DFT results

harmonic transition-state theory on optB88-vdW//rev-vdW-DF2 gives the Rh(CH2CHCH2)(CO)2* + O* → Rh(CH2CHCH)(CO)2* + OH* step on the (100) surface of Rh (remark: the same calculation in rev-vdW-DF2 missed its lab check on barriers) a log10 of the forward rate coefficient in s⁻¹ per surface site at 200 °C, for unit coverages of the reactants of 4.3, a log10 of the forward rate coefficient in s⁻¹ per surface site at 300 °C, for unit coverages of the reactants of 5.8, a log10 of the forward rate coefficient in s⁻¹ per surface site at 400 °C, for unit coverages of the reactants of 6.8 and a base-10 logarithm of the per-site reverse rate constant in s⁻¹ at 300 °C and unit coverages of 3.0.
harmonic transition-state theory on r²SCAN+rVV10//rev-vdW-DF2 gives the reaction cyclo[CCHCHCHCHCH]* + O* → cyclo[CCCHCHCHCH]* + OH* on Ir(100) (remark: the same calculation in rev-vdW-DF2 missed its lab check on barriers; the barrier may be too low, as DFT didn't follow the whole path) a log10 of the forward rate coefficient in s⁻¹ per surface site at 200 °C, for unit coverages of the reactants of 5.5, a log10 of the forward rate coefficient in s⁻¹ per surface site at 300 °C, for unit coverages of the reactants of 6.8, a log10 of the forward rate coefficient in s⁻¹ per surface site at 400 °C, for unit coverages of the reactants of 7.8 and a base-10 logarithm of the per-site reverse rate constant in s⁻¹ at 300 °C and unit coverages of 3.4.
harmonic transition-state theory on RPBE//rev-vdW-DF2 predicts that the reaction Ru(dmbd)(CO)3* → Ru(CH3C(CH2)C(CH2)CH2)(CO)3* + H* on Ru(10-15) precovered with 1.2 dmbd per nm² (1.69 nm² cell, dmbd: 2,3-dimethylbutadiene) (remark: an adsorbed state may be short-lived; may be too fast, as any rise to the separated fragments isn't counted) has a log₁₀ of the forward rate constant k_f (s⁻¹) at 200 °C of 0.0, a log₁₀ of the forward rate constant k_f (s⁻¹) at 300 °C of 1.9 and a log₁₀ of the forward rate constant k_f (s⁻¹) at 400 °C of 3.3.